RPBE run on Al adatom on Al/Cu-terminated D513 Cu2Al3(11-20), unreconstructed surface (remark: the same calculation in r2SCAN missed its lab check on pure metals' adatoms; this ideal face wouldn't be stable in equilibrium) finished: migration energy Em for motion along [001] = 0.45 eV, Em (⊥ [001]) = 1.18 eV
transition-state theory on ωB97M-V//r²SCAN+rVV10 run on OH-terminated amorphous HfO₂ (6.7 OH nm⁻²), reaction OH* + EtSH → SEt* + H2O (EtSH = ethanethiol), 1.19 nm² slab cell, gas phase at 10 Pa (remark: r2SCAN+rVV10 missed its lab check on sticking probabilities; an approximate top, which may be no true saddle; one patch of a glass that a learned potential made) finished: activation energy of the reaction from the adsorbed state, from the local Arrhenius slope at 250 °C = 0.53 eV, log10 of the surface reaction rate constant relative to the adsorbed state, k in s⁻¹, T = 250 °C = 7.1, log10 kr (reverse reaction, kr in s⁻¹) at 250 °C = 9.0, log10 of the reaction probability at 250 °C = -2.5
B2GP-PLYP-D3(BJ)//ωB97X-D3(BJ) run on gaseous Ge(O)H, name: hydridooxogermanium (remark: not checked against measurements) finished: first vertical ionization energy = 10.06 eV, IE_ad (rearranged cation structure) = 5.52 eV, electron affinity (vertical) = 2.07 eV, AEA = 2.27 eV, anion vertical detachment energy = 2.48 eV
optB88-vdW//rev-vdW-DF2 run on surface reaction cyclo[C(CH₃)CH₂CH₂CH₂CH₂](ads) → cyclo[C(CH₃)CH₂CH₂CH₂CH](ads) + H(ads) on PtSi(011) (Si termination, b < a < c setting) (remark: the same calculation in rev-vdW-DF2 missed its lab check) finished: activation energy from the adsorbed reactant = 1.22 eV
rev-vdW-DF2//r²SCAN+rVV10 run on O-covered W(110) at a coverage of 10.6 O atoms/nm², starting from the clean surface, removal of one surface atom as WO3(g), 0.85 nm² surface cell (remark: not checked against measurements; an upper bound) finished: minimum removal energy over the sites sampled, any ligands coming from the surface = 10.29 eV
ωB97X-D3(BJ) run on the reactant complex of the gas-phase protolysis TaCl5 + (CH3)3CNH2 → Ta((CH3)3CNH)Cl4 + HCl, singlet finished: r(H–Cl) for the bond made in the reaction = 2.74 Å, bond order (Mayer) of the H–Cl bond formed on going from reactants to products = 0.00
optB88-vdW//r²SCAN+rVV10 run on (101) surface of α-cristobalite SiO₂ with 4.9 Si–H bonds per nm², reaction BuSH → SBu* + H* (by S-H scission, opening one of the surface's Si-O bonds; BuSH = butanethiol), 1.63 nm² supercell (remark: r2SCAN+rVV10 missed its lab check on barriers) finished: reaction barrier from the adsorbed state = 1.75 eV, saddle-point energy relative to the isolated reactants = 1.19 eV
r²SCAN+rVV10 run on bare Cu(111), (cyclopentadienyl)tris(dimethylamido)hafnium adsorbed on a full inhibitor layer of diethyl sulfide (bound by Et2S → C4H9S* + ½ H2; 2.7 per nm²), 1.48 nm² cell finished: interatomic distance of the closest molecule–inhibitor hydrogen–hydrogen pair = 2.20 Å, vertical distance of the precursor's Hf above the undisturbed layer's highest heavy atom = 3.5 Å, net Bader charge of the adsorbed molecule = 0.00 e
LDA run on Al₀.₇₅Sc₀.₂₅N (wurtzite), Ga content 16.7% of cation sites, (0001) growth plane, +1% biaxial strain, one quasi-random Al₂₈Sc₁₂Ga₈N₄₈ simulation cell, free of domain walls (remark: not checked against measurements) finished: piezoelectric coefficient e33 = 2.54 C m⁻², piezoelectric coefficient e31 = -0.70 C m⁻², piezoelectric coefficient e15 = -0.24 C m⁻², substrate-clamped piezoelectric coefficient (e31,f) = -2.19 C m⁻²
r2SCAN run on single Cu impurity atom in low-density glassy SiO₂, +1 charge state, average over supercells (remark: the glass is a bond-switching model) finished: QTAIM charge of Cu at the transition state of migration = 0.74 e, total magnetic moment at the transition state of migration = 0 Bohr magnetons, distance from Cu to its nearest atom at the transition state of migration = 1.97 Å, elastic strain energy of the glass network at the migration transition state = 0.59 eV
r²SCAN on r²SCAN+rVV10 geometries run on a-SiCN:H with 39 at.% H (modeled as Si₃₆N₂₂C₂₈H₅₄), reaction Si-C + NH3 → Si-NH2 + H-C of one molecule with one Si-C bond, one typical bond, r = 1.85 Å, θ(Si–C–X) = 104°/111°/116°, nearest neighbors of attacked Si: 1 N and 3 C, of leaving C: 1 H and 3 Si (remark: the same calculation in r2SCAN+rVV10 missed its lab check on reaction energies; the glass is a bond-switching model; other bonds change too) finished: product-state energy with the free molecule plus empty glass as the zero of energy (negative = more stable) = 1.90 eV
transition-state theory on ωB97M(2)//PBE0-D3(BJ) run on gas-phase reaction BCl2(NEt2) → BCl2(NHEt) + C2H4 (remark: not checked against measurements) finished: log10(k∞/s⁻¹) at 200 °C = -24.5, log10(k∞/s⁻¹) at 300 °C = -17.7, log10(k∞/s⁻¹) at 400 °C = -12.9
ωB97M-V//r²SCAN+rVV10 run on amorphous Ta2O5 with 4.7 OH per nm², reaction O-H* + Hf(MeCp)2Me2 → O-Hf(MeCp)2Me* + CH4 (Hf(MeCp)2Me2 = dimethylbis(methylcyclopentadienyl)hafnium), 1.27 nm² cell (remark: r2SCAN+rVV10 missed its lab check on barriers; one patch of a glass that a learned potential made; the saddle covers only part of the step; the slab has a lower form) finished: reaction barrier from the adsorbed state = 0.55 eV, saddle-point energy relative to the isolated reactants = -1.00 eV
PBEsol on r²SCAN geometries run on hexagonal TaN [P6̄2m], Ta diffusion via vacancies, self-diffusion, μ limits set by elemental reference phases or by vacancy formation energy reaching zero, no competing compounds included (remark: the same calculation in r2SCAN missed its lab check; diffusion in real samples may be far faster) finished: diffusion activation energy at the equilibrium vacancy concentration under Ta-rich conditions = 6.48 eV, diffusion activation energy at the equilibrium vacancy concentration under N-rich conditions = 3.79 eV
rev-vdW-DF2 run on CH₂CH₂OH* on Ru(0001) at an EtCp precoverage of 1.9 nm⁻², surface cell area 1.59 nm² (remark: this method missed its lab check on clean surfaces; the clean surface's cell may differ in width) finished: ΔE_ads relative to the clean surface (positive = weaker adsorption) = 0.22 eV
r²SCAN-D4//PBE0-D3(BJ) run on gas-phase reaction GeH3(NMe2) → GeH2 + HNMe2 (remark: not checked against measurements) finished: heat of reaction at 298 K (ΔH, negative if exothermic) = 163.0 kJ mol⁻¹
r²SCAN+rVV10 with HSE06 band edges run on zinc-blende GaSb [F4̄3m], point defect As_Ga (remark: an unsure finite-size correction) finished: ZPL (e⁻ capture at q = +1) = 0.44 eV
rev-vdW-DF2 run on CH3C(CH)CH3 adsorbed on Mo/N-terminated β-Mo2N(001) (remark: some starts fell apart, so it may be short-lived) finished: q_ads (Bader) = -0.84 e, change in work function due to adsorption of one adsorbate per 1.08 nm² = -0.23 eV, highest harmonic wavenumber of the adsorbate = 3018 cm-1
r²SCAN on r²SCAN+rVV10 geometries run on H-free amorphous silicon oxycarbide with 9 at.% C (Si₄₂C₁₀O₆₄ model), one Cl2 molecule, energetically preferred site in one glass model, centered 3.19 Å from the nearest atom of the unperturbed network, closest approach Cl–O at 3.22 Å (remark: not checked against measurements; the glass is a bond-switching model; for the intact gas, which may also react with the glass) finished: insertion energy (from the gas phase, negative when bound) = -0.19 eV
harmonic transition-state theory on r²SCAN+rVV10//rev-vdW-DF2 run on surface reaction Co(CH₃N(CH₃)CH₂CHN(CH₃)CH₃)(ads) → Co(ads) + CH₃N(CH₃)CH₂CHN(CH₃)CH₃(ads) on CoAl(110), Al/Co-terminated (remark: the same calculation in rev-vdW-DF2 missed its lab check on barriers; the energy of spin polarization is rev-vdW-DF2's; the program warned about an electronic state; may be too high, as its change with spin is borrowed; the slab's lower magnetic state isn't used) finished: log10 of the reverse rate constant in s⁻¹ at 300 °C, per site at unit coverages = 2.6
ωB97M-V//r²SCAN+rVV10 run on H-ended Si(110), one H bonded to each top-layer Si atom, reaction Si-H* + HfCl4 → Si-HfCl3* + HCl (ligand exchange on a hydrogen-ended surface), 1.25 nm² surface cell (remark: not checked against measurements) finished: energy barrier measured from the adsorbed state = 2.21 eV, energy of the transition state above the separated reactants = 1.75 eV, energy barrier of the reverse surface reaction, from adsorbed products = 0.38 eV, effective energy barrier including the desorption step (largest climb from any state to any later state) = 2.21 eV
B3LYP-D4/C-PCM run on TS1 (aqueous Ga–As cleavage by OH⁻, Ga(OH)₂(H₂O)-AsH₂ cluster model of GaAs), 1 further explicit water, etchant at 1 mol/L, hydrolysis; at this point: Ga-O forms and Ga-As breaks finished: Ga-As bond distance (bond to the leaving group) = 3.598 Å, magnitude of the unstable-mode frequency = 54 cm-1, internuclear distance of the nascent Ga–O bond = 2.006 Å, bond angle between the attacking and departing groups = 69 °
a collision-limit estimate on PBE0-D3(BJ) run on gas-phase reaction BiMe2Br → BiMe2 + Br (remark: not checked against measurements) finished: log10 of an upper bound on the high-pressure rate constant in s⁻¹ at 200 °C = -14.8, log10 of an upper bound on the high-pressure rate constant in s⁻¹ at 300 °C = -9.4, log10 of an upper bound on the high-pressure rate constant in s⁻¹ at 400 °C = -5.6
ωB97M-V//ωB97X-D3(BJ) run on gaseous Zn(Me-amd)2, name: bis(N,N'-dimethylacetamidinato)zinc (remark: not checked against measurements; the ion is at best metastable) finished: adiabatic electron affinity (AEA) for forming the rearranged anion = -0.43 eV, vertical detachment energy (VDE) of the structurally rearranged anion = 1.30 eV